| Compound | Space group | System | Method | Remark | Result |
|---|---|---|---|---|---|
| aqueous oxidation of the Si-H bond of Si(OSiH3)3-H (a cluster model of silicon's native oxide) by H2O2 | - | reactants plus 3 explicit H2O, etchant conc. 1 M, multistep oxidative route | ωB97M-V/C-PCM//B3LYP-D4 | this method missed its lab check; the change with temperature is unreliable | log10 k (Eyring, per bond, k in s⁻¹, 80 °C, 1 M etchant) -8.7 |
| SF3Cl⁻ + F dissociation channel of electron attachment to an isolated SF4Cl molecule | - | - | CCSD(T)//ωB97X-D3(BJ) | not checked against measurements | thermochemical threshold Eth(0 K) -0.41 eV |
| monoclinic hafnium oxide | #14 | diffusion of Hf-site Si via Hf vacancies, path: the lowest for long-range travel along one line, charge -4 | DFT-r2SCAN | a rival form or path lies close; not checked against measurements | ΔP_min, lowest principal value of the transition-state elastic dipole tensor less the orientational average of the ground-state one (P > 0 for expansion) -31.9 eV; intermediate principal component of the activation elastic dipole, saddle point minus orientation-averaged ground state (positive if it expands the crystal) -17.3 eV; ΔP_max, largest principal elastic dipole of the transition state after subtracting the orientation-averaged ground-state dipole (positive for dilatation of the crystal) 0.9 eV |
| homogeneous gas reaction AlH(CH3)2 + NH2 → AlH(CH2)(CH3) + NH3 (abstraction route) | - | - | transition-state theory with Eckart tunneling on ωB97M-V//ωB97X-D3(BJ) | overstated, as the saddle lies below the reactants | log₁₀[k∞(100 °C)/(cm³ molec⁻¹ s⁻¹)] -10.1; log₁₀[k∞(200 °C)/(cm³ molec⁻¹ s⁻¹)] -10.7; log₁₀[k∞(300 °C)/(cm³ molec⁻¹ s⁻¹)] -11.1; log₁₀[k∞(400 °C)/(cm³ molec⁻¹ s⁻¹)] -11.3 |
| gas-phase dissociation SiH3(NHtBu)⁺ → SiH3 + NHtBu⁺ (rearranged) | - | - | ωB97M-V//ωB97X-D3(BJ) | not checked against measurements | fragmentation energy at 0 K 0.73 eV |
| gas-phase dissociative ionization e⁻ + Ir(MeCp)(CO) → Ir(MeCp) + CO⁺ + 2 e⁻ | - | - | ωB97M-V//ωB97X-D3(BJ) | not checked against measurements; a ground state's spin is unsure | thermochemical threshold Eth(0 K) 17.03 eV |
| a-In-Zn-O (cation ratio In:Zn = 1:2) | - | Zn atom (bonded to 4 O; to 5 O without the defect; 3.48 Å from the defect) at an O vacancy (charge 0; the missing O was bonded to 2 In and 2 Zn; nearest metals Zn at 1.7 Å, In at 1.8 Å, In at 2.1 Å, Zn at 2.9 Å and Zn at 3.5 Å) | DFT-r2SCAN | such values missed their lab check; a learned potential made the glass; it may ionize in a larger cell | ⁶⁷Zn quadrupole coupling constant (C_Q) -17.4 MHz; EFG asymmetry parameter η 0.24 |
| Pca2₁ HfO2 with 6.25% Ce on the cation sites | - | film orientation (111), biaxial strain -1%, one Hf30Ce2O64 SQS, switching path: uniform, via Pbcm, oxygen through the cation planes | DFT-PBEsol | the same calculation in r2SCAN+rVV10 missed its lab check; real films switch at far lower fields | forward intrinsic coercive field (maximum-slope estimate from the switching path) 20.3 MV/cm; intrinsic coercive field for backward switching, from the steepest slope of the energy path 19.1 MV/cm |
| bond-breaking step MoO2Br2* → MoOBr2* + O* on oxygen-precovered molybdenum (110), 10.7 O nm⁻² | - | periodic surface cell of 1.12 square nanometres | harmonic transition-state theory on RPBE//rev-vdW-DF2 | the layer rearranges into a higher form than its reference, and a lower one may exist; it may split as it lands; the layer has a lower arrangement that the search missed; the saddle has no imaginary mode on a rigid slab; an earlier saddle may be higher; may be too fast, as any rise to the separated fragments isn't counted | log₁₀ of the forward rate constant kf (s⁻¹) at 200 °C 2.6; log₁₀ of the forward rate constant kf (s⁻¹) at 300 °C 4.3; log₁₀ of the forward rate constant kf (s⁻¹) at 400 °C 5.5 |
| perovskite SrTiO3 with 1 Ga for Ti and 1 Nb for Ti in 8 formula units | - | lowest arrangement found, stress-free, space group P1, pseudocubic axes a ≤ b ≤ c | PBEsol on r2SCAN+rVV10 geometries | this method missed its lab check | a-axis high-frequency permittivity ε∞ 5.80; optical dielectric constant along the b axis 5.80; ε^∞_cc 5.92 |
| ZnSe (zinc selenide) | #216 | sodium interstitial at an intrinsic-type stacking fault with (111) fault plane, net charge +1 e | PBEsol on r2SCAN geometries | not checked against measurements | minimum segregation energy over sites in the planar fault, for the side of the polar fault on which the defect has the lower energy, negative if bound to the fault -0.324 eV |
| hcp magnesium | #194 | - | r2SCAN+SOC | not checked against measurements | total Fermi surface area, summed over both spins 29.2 Å⁻²; Fermi velocity averaged over the Fermi surface 11.7 ×10⁵ m/s; Fermi-level DOS per atom 0.377 states/(eV atom) |
| clean NiSi(010) (Pnma setting, b the shortest axis) | - | surface Ni atom (bonded to 4 Si, and to Cl of the adsorbate; 0.1 Å above the adsorbate-free surface's top heavy atom) beside reacted Si2Cl6 (split into Cl4Si2 (on Ni and Si) and 2 × Cl (on Si)), at a coverage of 0.89/nm² | RPBE ΔSCF on r2SCAN+rVV10 geometries | its lab check passed, but had no case like this; the thin slab distorts; the surface is metastable, as it has a lower form; other products may be lower | binding energy offset of the nickel 2p3/2 photoemission peak from the substrate's own peak -0.88 eV |
| Cl-exchanged OH,H-co-terminated Si(100)-(2×1) (one OH and one H per dimer, every OH on the same side of the row) with 3.4 OH per nm² converted to Cl | - | removal of one surface atom as SiCl2(g), in-plane supercell area: 1.18 nm2 | RPBE//r2SCAN+rVV10 | not checked against measurements; an upper bound | minimum removal energy over the sites sampled, any ligands coming from the surface 4.29 eV |
| B4 zinc oxide | - | Bi_Zn defect, charge +1, atom: O with 3 Zn at 1.99 to 2.01 Å and 1 Bi at 2.21 Å, 2.2 Å from the defect | PBEsol ΔSCF on r2SCAN geometries | such values missed their lab check | ΔEB(O 1s) relative to the perfect crystal 0.39 eV |
| Ni2Si (dinickel silicide) | #62 | V_Ni–H complex, most stable of the nonequivalent Ni vacancy sites, H with 2 Ni and 1 Si neighbors, including vacancy formation, H and Ni chemical potentials set by H2 gas and pure Ni | DFT-r2SCAN | not checked against measurements | solution energy without ZPE correction 1.79 eV; E_sol (with ZPE) 1.83 eV |
| solid Ga(PMe3)Cl3 | - | hypothetical molecular crystal built by substitution into the Al analogue's structure, P21/m, 2 f.u. per primitive cell | rev-vdW-DF2 | - | d_avg(Ga–Cl) 2.206 angstrom; d_avg(Ga–P) 2.363 angstrom; minimum intermolecular Cl–H distance 2.63 angstrom; minimum intermolecular Cl–C distance 3.63 angstrom; shortest intermolecular H···H distance 2.70 angstrom; minimum intermolecular Ga–Cl distance 4.14 angstrom |
| amorphous Ga-Zn oxide (Ga:Zn = 1:1) | - | Ga atom (bonded to 4 O at 1.83 to 1.92 Å) (the lower in coupling of 2 such), defect-free, quenched sample 2 | r2SCAN with semicore states | such values missed their lab check; a learned potential made the glass | C_Q (e²qQ/h) of ⁷¹Ga -7.4 MHz |
| bare Ru(0001) | - | tricarbonyl(trimethylenemethane)ruthenium adsorbed on a full inhibitor layer of hexanethiol (bound by HexSH → C6H13S* + ½ H2; 5.7 per nm²), 1.57 nm² cell, gas at 10 Pa | transition-state theory on optB88-vdW//r2SCAN+rVV10 | not checked against measurements; with estimated vibrations | log₁₀ of the equilibrium fractional surface coverage of the undissociated molecule at 250 °C, reactions excluded -10.5 |
| oxygen interstitial in an platinum(111)/amorphous SiO2/platinum(111) stack | - | N = 9.9×10¹³ cm⁻², inside the electrode at 3.9 Å from interface 1 | LAK | one site in one model; includes a wider rearrangement of the stack; run without spin; only its sign was checked against measurements | ΔΦB,n (> 0 when the effective work function increases) -0.01 eV |
| a-In-Ga-O (cation ratio In:Ga = 3:1) | - | O atom (bonded to 3 In; 2.40 Å from the defect) at interstitial H (charge -1; as a hydroxyl; nearest metals In at 2.6 Å, Ga at 2.6 Å, In at 2.8 Å, In at 2.8 Å and In at 3.1 Å) | DFT-r2SCAN | not checked against measurements; a learned potential made the glass; it may ionize in a larger cell; metals trap two of the electrons, and in HSE06 such forms are almost never as stable as charge +1; includes a lasting rearrangement of the glass; without the cell's charged background, about 0.2 eV higher per unit of positive charge; with the core hole its sign may differ | initial-state O 1s core-level shift (CLS) from the mean O binding energy in the defect-free film -0.51 eV; initial-state O 1s core-level shift (CLS) from the same atom's binding energy in the pristine structure 0.13 eV |
| gas-phase dissociative electron attachment e⁻ + SeMe(CF3) → SeMe⁻ + CF3 | - | - | PBE0-D3(BJ)//ωB97X-D3(BJ) | not checked against measurements | thermochemical threshold Eth(0 K) 1.02 eV |
| COH(ads) → CO(ads) + H(ads) on Al-terminated θ-phase CuAl2(001) | - | - | rev-vdW-DF2 | not checked against measurements | ΔE_rxn (species adsorbed separately) -0.20 eV |
| a-In-Ga-O (cation ratio In:Ga = 1:1) | - | Ga atom (neighbours O at 1.83, 1.84 and 1.87 Å; H at 1.98 Å; nearest metal Ga at 2.92 Å; 1.98 Å from the defect) with the most spin in its sphere at an O vacancy holding two H (charge +1; as H2; the missing O was bonded to 3 Ga; nearest metals Ga at 1.8 Å, Ga at 2.2 Å, Ga at 2.3 Å, Ga at 3.3 Å and In at 3.4 Å) | DFT-r2SCAN | a learned potential made the glass; it may ionize in a larger cell; this form is never the stable one in HSE06 | s-projected atomic spin population (PAW sphere) 0.063 electrons; spin-up minus spin-down p occupancy of the atom's PAW sphere 0.071 electrons; d-orbital spin population in the atom's PAW sphere 0.009 electrons |
| amorphous Al2O3 with 7.2 F per nm² | - | F atom (bonded to H, and to Al of the surface; donating an H bond to F) of intact adsorbed HF, coverage 0.90 per nm² | r2SCAN on r2SCAN+rVV10 geometries | one small patch, and a learned potential made the glass; the surface is metastable, as it has a lower form; at best metastable, as a reacted form is lower; a bond of the surface opens | Q_Bader of F (ground state) -0.83 e; QTAIM charge of F in the presence of the core hole, including the hole's charge -0.02 e; extra electrons in the adsorbate's Bader volumes with the core hole relative to the ground state (overestimate of charge transfer) 0.17 |
| InP (F-43m) with Mg on 1.56% of the In sites (3.1×10²⁰ cm⁻³) | - | periodic array of neutral dopants, at the undoped r2SCAN+rVV10 lattice, no spin-orbit coupling | DFT-r2SCAN | not checked against measurements | M_rms·V_cell for dopant scattering of holes (q = 0.46 Å⁻¹, states 0.16 eV from Ev) 22 eV Å³ |
| Cr3Si | Pm-3n | antisite disorder, long-range order parameter 0.75, where 1 is ordered and 0 random | DFT-PBEsol | - | rms displacement u_rms of atoms from their lattice sites 0.03 angstrom; largest principal strain against the perfect crystal at equal volume (in any cell, uncertain by up to 2 points) 0.1 % |
| Ge(100)-(2×1), with one OH and one H on each dimer, and every OH on the same side of the row | - | band of the antisymmetric C-H stretch of CH3 bonded to N (the 3rd highest in wavenumber of 3 such; 4 modes per cell) at the reacting site after the step O-H* + Hf(NEtMe)4 → O-Hf(NEtMe)3* + HNEtMe, 1.3 nm² cell | DFT-PBEsol | not checked against measurements; the product may have lower forms | infrared intensity per cell for polarization perpendicular to the surface 11 km/mol |
| magnesium incorporated at one Al lattice site 4.0 Å beneath the Al3Ta(110) surface (Al-terminated) | - | - | rev-vdW-DF2 | - | height of Mg relative to the top atomic plane of the clean surface -3.95 angstrom; off-site relaxation distance of magnesium 0.02 angstrom; closest magnesium–tantalum contact distance 2.78 angstrom; closest magnesium–aluminum contact distance 2.85 angstrom; Mg Bader charge 1.42 e; max. host atom displacement 0.11 angstrom |
| gas-phase dissociative ionization e⁻ + SiH3(OEt) → SiH3 + OEt⁺ (rearranged) + 2 e⁻ | - | - | B2GP-PLYP-D3(BJ)//ωB97X-D3(BJ) | not checked against measurements | thermochemical threshold Eth(0 K) 10.98 eV |
| Si(100)-(2×1), with one OH and one H on each dimer, and every OH on the same side of the row versus amorphous SiO2 with 4.1 OH per nm² | - | initial uptake of HfCl4 with no inhibitor, precursor at 10 Pa | transition-state theory on optB88-vdW//r2SCAN+rVV10 (no better than guessing on published processes) | r2SCAN+rVV10 missed its lab check on sticking probabilities; first steps on ideal surfaces, not a film's selectivity; one patch of a glass that a learned potential made; the slab has a lower form; this approach missed its lab check on selectivity | log10 of the uptake rate on hydroxylated Si over that on SiO2 (150 °C) 0.0; log10 of the uptake rate on hydroxylated Si over that on SiO2 (250 °C) -0.1; log10 of the uptake rate on hydroxylated Si over that on SiO2 (350 °C) -0.4 |
| Pca2₁ ZrO2 with 12.5% Ce on the cation sites | - | (111) film, biaxial strain ε = -2%, one quasi-random cation arrangement in a Zr28Ce4O64 cell | r2SCAN+rVV10 | - | mean Born effective charge on Ce atoms 5.59 e; mean Born effective charge on Zr atoms 5.44 e; mean Born effective charge on O atoms -2.73 e |